First-principles data

We ran r2SCAN on the point defect Zn(Al) in InAl7N8 (Cm, monoclinic) (ordered alloy, Wyckoff position 4b, coordinated by 4 N at an average distance of 1.90 Å) and found that its closest zinc–nitrogen distance, charge state 0 is 2.01 Å and its off-center displacement of Zn (charge state 0) is 0.05 Å.

When a zinc-for-boron substitution in monoclinic Al$_{7}$BN$_{8}$ (Cm) (alloy with an ordered atomic arrangement) is calculated with DD-RSH-CAM, the closest zinc–nitrogen distance, charge state -3 is 2.05 Å and the off-center displacement of Zn (charge state -3) is 0.05 Å.